At the r²SCAN on HSE06 geometries level, C on N's site next to S on N's site in wurtzite AlN (P63mc) (charge +1, spin 1/2, about Cs symmetry) shows a combined contribution of all aluminum atoms to the net spin magnetisation of 0.13 electrons, a combined contribution of all carbon atoms to the net spin magnetisation of 0.63 electrons, a combined contribution of all nitrogen atoms to the net spin magnetisation of 0.17 electrons and a combined contribution of all sulfur atoms to the net spin magnetisation of 0.08 electrons.